Computed values

anatase TiO2, titanium-site germanium (GeTi) by DD-RSH-CAM → transition level ε(+/0) measured from the VBM 1.42 eV, transition level ε(+/0) measured down from the CBM 3.24 eV
hafnon (HfSiO4), hafnium-site tin (SnHf) by r2SCAN with HSE06 band edges (remark: the host's gap may be too narrow) → transition level ε(0/2−) measured from the VBM 5.09 eV, transition level ε(0/2−) measured down from the CBM 2.16 eV
4H-SiC, vacancy–arsenic complex (VC–AsSi), hk pair with h on the Si sublattice and k on the C sublattice, net magnetic moment 1 μB when the charge is 0 and 0 μB when it is -1 by HISS (remark: this method missed its lab check) → transition level ε(0/−) measured from the VBM 2.82 eV, transition level ε(0/−) measured down from the CBM 0.86 eV
InAl7N8 (Cm), aluminum-site iridium (IrAl), ordered alloy, Wyckoff position 4b, coordinated by 4 N at an average distance of 1.90 Å by DFT-HSE06 (remark: spin-orbit coupling matters here, and is left out; less sure for a partly filled d or f shell; the host's gap may be too narrow) → transition level ε(2+/+) measured from the VBM 1.29 eV, transition level ε(2+/+) measured down from the CBM 3.26 eV, transition level ε(+/0) measured from the VBM 2.08 eV, transition level ε(+/0) measured down from the CBM 2.47 eV, transition level ε(0/−) measured from the VBM 3.07 eV, transition level ε(0/−) measured down from the CBM 1.48 eV
monoclinic HfO2, oxygen-site carbon (CO), 4-fold Hf-coordinated O site, mean distance 2.20 Å, total magnetic moment 1 μB for q = +1 and 0 μB for q = 0, metastable configuration for q = +1 by DD-r2SCAN (remark: one charge is never the lowest (negative U)) → transition level ε(+/0) measured from the VBM 3.35 eV, transition level ε(+/0) measured down from the CBM 3.23 eV
C_Cl in freestanding 1L ZrNCl (β phase) by DFT-HSE06 (remark: a charge is only barely stable; such values missed their lab check) → transition level ε(0/−) measured from the VBM 2.85 eV, transition level ε(0/−) measured down from the CBM 0.04 eV, charge-state transition energy E(0/-1) on the absolute vacuum scale -4.58 eV
wurtzite AlN (P63mc), Si on N's site, net spin 0 μB at charge +5 and 1 μB at charge +4, in a metastable form at charge +4 by HISS (remark: the same atoms are lower as another defect; it has rearranged away from the named sites; one charge is never the lowest (negative U); an unsure charge correction; this method missed its lab check) → transition level ε(5+/4+) measured from the VBM 2.52 eV, transition level ε(5+/4+) measured down from the CBM 4.10 eV
w-InN, indium-site tin (SnIn) by r2SCAN with HSE06 band edges + a hydrogenic model with r2SCAN's band mass (remark: an unsure finite-size correction; this method missed its lab check) → transition level ε(+/0) measured from the VBM 0.67 eV, transition level ε(+/0) measured down from the CBM 0.01 eV